DFT results

1. ZnO₂H₂ (001)/AlN (101̄0) interface: r2SCAN+rVV10 work of separation 2.20 J/m², shortest distance across 1.81 Å, interface dipole 1.30 eV
2. NbIr3 on Ge(111): r2SCAN with HSE06 band edges (remark: this method failed its lab check) electron barrier 0.57 eV, hole barrier 0.08 eV